La6OsI10 in P-1, neutral Os interstitial, 34-atom cell, from the pure elements
functional: r2SCAN
formation energy: 2.43 eV

monoclinic ordered Si₀.₅Sn₀.₅ in P2/m, #10, V_Sn⁰ (next to 3 Si and 1 Sn), 24-atom supercell, Sn-rich conditions
functional: PBEsol
formation energy: 0.68 eV